With DFT-PBEsol, we obtain for KIBr in C2/m, No. 12 an atomic volume of 45 A^3/atom. With DFT-HSE06, we obtain for Y3CoTe in P21/m an atomic volume of 26 A^3/atom. With optB88-vdW, we obtain for the neutral calcium vacancy (next to 2 Ag, 6 Ca and 6 Pd) in AgPd5Ca6 in Cmmm, No. 65 (36-atom cell, from the pure elements) (remark: doubtful: it includes the strain energy of another functional's geometry) a ΔE_f of 1.8 eV. With DFT-PBEsol, we obtain for Zn substituting for Al in TiMo5Al2 in R-3m (1 in 8) a near-Fermi-level density of states (DOS, window half-width ≈ 0.4 eV) of 1.107 states/eV per atom. Calculations on the (010) surface plane of VTiZr3N5 in Imm2, No. 44 (8.9 Å film) with DFT-r2SCAN (remark: not the ground state) yield a mean NN distance of 2.141 Å, a distance between the top and bottom atomic planes of the slab of 6.934 Å and a shortest interatomic distance d_min of 2.001 Å. Calculations on the neutral aluminum vacancy in Al2VCl8 in C2/c, No. 15 (44-atom cell, from the pure elements) with rVV10 yield a ΔE_f of 3.3 eV. Calculations on NiY2Ge6 in Amm2, No. 38 with DFT-HSE06 yield a calculated E_g of 0.0 eV. With DFT-PBEsol, we obtain for the (10-10) surface plane of Ni3Co in R-3m, No. 166 (6.4 Å film) a calculated E_g of 0.0 eV.